Calculated properties

- CFN (P4/nmm): PET-MAD-S 1.6+D3(BJ) (machine-learned potential) ΔEf -0.15 eV atom⁻¹
- In2SnS (I-42d): MACE-MPA-0+D3(BJ) (machine-learned potential) ΔEf -0.23 eV atom⁻¹
- Zn6S5Te (R3): PET-OMat-S (machine-learned potential) ΔEf -0.73 eV atom⁻¹
- Y5Ti3N8 (R-3m): SevenNet-0 (machine-learned potential) ΔEf -1.59 eV atom⁻¹
- PbSrPBr (R3m): RPA@r2SCAN ΔEf -1.29 eV atom⁻¹
- BaLa2Mn2O7 (Cmcm): PBE+U ΔEf -3.03 eV atom⁻¹
- ordered Cd0.25Zn0.75Pt (I4/mmm): r²SCAN ΔEf -0.54 eV atom⁻¹
- MoFe2AuN (P4/mmm): LAK (remark: doubtful) ΔEf 0.03 eV atom⁻¹